Crystal, Symmetry, Theory, Result
NH4NiGa2(PO4)3·2H2O, No. 15, r2SCAN+U, quadrupole coupling size (Ni) 1.92 MHz; highest NQR line (Ni) 1.04 MHz; field gradient Vzz (Ga) -1.93 ×10²¹ V/m²; field gradient's asymmetry (Ga) 0.66; quadrupole coupling size (Ga) 7.99 MHz; highest NQR line (Ga) 4.28 MHz
TiSiTe6, No. 12, r2SCAN+rVV10, gap slope with pressure -87.0 meV/GPa; calculated gap slope with log volume 1.97 eV; calculated least direct gap slope with log volume 1.85 eV; hydrostatic bulk modulus 22.7 GPa
K3SrCe2O6, C2/m, r2SCAN+U, formation energy -2.87 eV per atom
Sn4Sb3Se, No. 65, r2SCAN+rVV10, volume 27.9 Å³ per atom
CsCeMnSe3, No. 63, r2SCAN+rVV10, nearest neighbours (Mn–Se) 2.49 Å; nearest neighbours (Ce–Se) 2.98 Å; nearest neighbours (Cs–Se) 3.64 Å
CrMn3, No. 123, r²SCAN, mean spins with what they induce (Cr) 3.41 μB
NiCu2Al6, No. 71, r²SCAN, mean Bader charge (Ni) -3.65 e; mean Bader charge (Cu) -2.91 e; mean Bader charge (Al) 1.58 e
LaRh2Pd3, Cmmm, r²SCAN, formation energy -0.46 eV per atom